DFT results

| Formula | Space group | Case | Theory | Result |
|---|---|---|---|---|
| Ca2Ni4InSb3 | P-4m2 | neutral vacant calcium site, periodic cell with 30 atoms | DFT-PBEsol | N(E) within ~0.4 eV of EF 0.582 states/eV per atom |
| Sc2C | P-3m1 | (10-10) face, slab thickness = 14.2 Å | DFT-PBEsol | WF 2.8 eV |